Simulation summary

| Formula | System | Theory | Remark | Result |
|---|---|---|---|---|
| Nb-doped Cu Σ5 (310)[001] symmetric tilt grain boundary (fcc) | solute coverage of one atom per 0.81 nm² | DFT-r2SCAN | not checked against measurements | free-surface segregation energy from a substitutional site in bulk Cu (negative if bound) (solute left where the cleavage finds it) 0.37 eV |
| Co at the coincidence interface of Cu(111) with Mo(110) | one solute atom per 1.11 nm², matched at 10:8 surface cells, rotated by 5.3°, Mo strained by 0.3% and -1.7% | DFT-r2SCAN | not checked against measurements; an idealized interface, with no sites tried inside the Mo; the conductor would break within itself first | free-surface segregation energy from a substitutional site in bulk Cu (negative if bound) (solute on the Cu fracture surface) 0.01 eV |